Calculated properties

monoclinic RhZn13 (space group C2/m) was studied in DFT-r2SCAN, where its interband ε2 at 3 eV equals 20 and its interband ε2 at 5 eV equals 4.7.
cubic Mg4Pt7Ga6 (space group Im-3m) was studied in DFT-r2SCAN, where its small-sphere absorption in water over the 400–700 nm range equals 19 μm²/μm³ and its small-sphere absorption in water over the 700–1350 nm range equals 5.8 μm²/μm³.
monoclinic Co3Sn(PO4)4 (space group Pm) was studied in r2SCAN+U, where its effective hole mass parallel to a equals 5.2 mₑ and its b-axis hole effective mass equals 6.2 mₑ.
rhombohedral Nb3VSe8 (space group R-3m) was studied in r2SCAN+rVV10, where its shear modulus equals 21.6 GPa, its elastic modulus (E) equals 54.5 GPa, its Poisson's coefficient ν equals 0.26, its crystallographic density Dx equals 5.93 g/cm³, its bulk modulus under hydrostatic loading equals 34.0 GPa and its elastic anisotropy index Aᵁ equals 5.3.
hexagonal Zr4GaC2Bi (space group P-6m2) was studied in DFT-r2SCAN, where its ΔHf equals -0.8 eV/atom.
Within DFT-r2SCAN, monoclinic Sr2AmSbO6 (space group P2_1/c) is found to have a valence band effective density of states Nv at room temperature of 1e+20 cm⁻³, a separation of the two highest valence bands in the VBM spin channel of 0.02 eV and an energy offset to the valence-band maximum of the other spin channel of 2.58 eV.
orthorhombic RbKAuSb (space group Ama2) was studied in r2SCAN+rVV10, where its electron occupation of the 4p subshell per rubidium atom equals 6.0, its rubidium 4p band centre (filled states only, valence band top at zero) equals -11.98 eV, its electron occupation of the 3p subshell per potassium atom equals 6.0, its potassium 3p band centre (filled states only, valence band top at zero) equals -14.88 eV, its electron occupation of the 5d subshell per gold atom equals 9.8 and its gold 5d band centre (filled states only, valence band top at zero) equals -3.66 eV.
rhombohedral BaCo6S8 (space group R-3) was studied in DFT-HSE06, where its calculated minimum direct band gap equals 0.94 eV.